With r²SCAN, we obtain for a (110)-oriented sodium orthostannate surface [No. 114] a specific surface energy of 0.38 J/m2.